Compound, Symmetry, Case, Functional, r2SCAN energy change on adsorption of H2 without dissociation [eV]
Lu2CTe(10-14), R-3m, -, r2SCAN, -0.17
ScAl3O6, Pna21, (010) surface, r2SCAN, -0.27
Ca6SnO8, Fm-3m, (211) surface, r2SCAN, -0.23
CaCo3O6, Cmcm, (310) surface, r2SCAN, -0.16
Ca2Hf3O8(10-2), P-1, -, r2SCAN, -0.14
Li2MgO2(201), Pmma, -, r2SCAN, -0.08
Ag3F2, P63/mmc, (10-10) surface, r2SCAN, -0.12
HfNb2O6, P42/mnm, (100) surface, r2SCAN, -0.23
Ag4F3, P-3m1, (10-11) surface, r2SCAN, -0.12
AgNb3S6, P63/mcm, (0001) surface, r2SCAN, -0.35
BaSiN2(010), Cmce, -, r2SCAN, -0.12
LiNiAu6(101), Pmmm, -, r2SCAN, -0.33
Ca2Zr3O8(122), P-1, -, r2SCAN, -0.15
BaTaO3, Pm-3m, (100) surface, r2SCAN, -0.23
BaW6O12(10-11), R-3, -, r2SCAN, -0.20
spinel MnRh2O4(111), -, -, r2SCAN, -1.02